rhombohedral Fe3Mn3Si2 (No. 160), substitutional Cr on the Mn site (next to 4 Fe and 4 Mn), 8.33% Cr doping by PBE (remark: doubtful) → a 3.956 Å, c-axis lattice parameter 19.41 Å, ⟨dNN⟩ (dopant site, 8-fold coordination) 2.412 Å, volumetric strain based on volume per atom -0.301 %
W2MoS5Te (Cm) by r²SCAN+D3(BJ) → a 13.01 Å, b lattice parameter 3.233 Å, c-axis lattice parameter 9.915 Å